With vdW-DF-cx, we obtain for Ba4Hf2ZrTiS12 (space group I4mm) (remark: doubtful: it includes the strain energy of another functional's geometry) a formation energy referenced to the P4mm phases of Ba2HfTiS6 and Ba2HfZrS6 of 4.090 meV per atom.